Q: What does r2SCAN+U give for Ce₂O(PO₄)₂ (space group No. 64)?
A: The mass density is 3.98 g/cm^3 and the E_compound − E_competing phases is -14 meV per atom.

Q: What does r²SCAN give for ScCu₄Zn (space group No. 216)?
A: The mass density is 7.47 g/cm^3, the E_compound − E_competing phases is -8 meV per atom, the cohesive energy of the solid is 3.74 eV atom⁻¹ and the DOS(EF) is 0.47 per eV per atom.

Q: What does optB86b-vdW give for Hf₃Te₂ (space group No. 128)?
A: The mass density is 10.12 g/cm^3, the E_compound − E_competing phases is 24 meV per atom and the DOS(EF) is 0.46 per eV per atom.

Task: estimate the r²SCAN result for K₂SrNi₄Ge₄ (space group No. 139).
Answer: mass density 4.34 g/cm^3, E_compound − E_competing phases 62 meV per atom, cohesive energy of the solid 3.74 eV atom⁻¹ and DOS(EF) 0.51 per eV per atom

Task: estimate the r²SCAN result for YAlF₆ (space group No. 148).
Answer: mass density 3.28 g/cm^3 and cohesive energy of the solid 5.76 eV atom⁻¹

Task: estimate the r²SCAN result for Mn₂FeOs₂Ir (space group No. 51).
Answer: mass density 15.38 g/cm^3, E_compound − E_competing phases 66 meV per atom, cohesive energy of the solid 5.89 eV atom⁻¹ and DOS(EF) 0.52 per eV per atom

Q: What does r²SCAN give for VMn₅RhIr₅Pd (space group No. 107)?
A: The mass density is 13.91 g/cm^3, the E_compound − E_competing phases is 57 meV per atom, the cohesive energy of the solid is 5.52 eV atom⁻¹ and the DOS(EF) is 0.62 per eV per atom.

Q: What does r2SCAN+rVV10 give for BiCuSe₂ (space group No. 156)?
A: The mass density is 7.44 g/cm^3, the E_compound − E_competing phases is 106 meV per atom, the cohesive energy of the solid is 3.25 eV atom⁻¹ and the DOS(EF) is 0.23 per eV per atom.